1. GaP in No. 216, primary Ga recoil, bonded to 4 P, 144-atom cell at 0 K, kicked about 3° off [110], 38° from pointing at a bonded neighbour, on a line that passes 0.2 Å from the Ga atom 3.9 Å ahead: r2SCAN molecular dynamics (remark: not checked against measurements; from the kinematics of one head-on collision with a free atom) minimum Xe ion energy to give the threshold recoil (for any lasting damage) 15.1 eV, minimum electron energy to give the threshold recoil (for any lasting damage) 329 keV
2. SiBr3 on Si-terminated Mo5Si3(110): r2SCAN+rVV10//rev-vdW-DF2 (remark: the same calculation in rev-vdW-DF2 missed its lab check) formation energy (against HBr(g), SiH4(g) and H2(g)) -3.56 eV